Compound & System & Method & Remark & q_In from Bader analysis before modification, averaged over surface In that will bond to 1 added Cl [e] & avg. Bader partial charge, surface In carrying 1 added Cl, after modification [e] & Average backbond length to O before the modification for surface In bound to 1 of the added Cl (intact backbonds only) [Å] & Mean bond distance from surface In carrying 1 added Cl to its back-bonded O neighbors, intact bonds, after modification [Å] \\
\hline
a rearranged form of amorphous InGaZnO4 with OH, after adsorbing 0.9 HCl per nm² & 1.16 nm² cell & r2SCAN+rVV10 & a rebuilt layer, which a real surface needn't reach; one patch of a glass that a learned potential made & 1.98 & 1.92 & 2.209 & 2.220 \\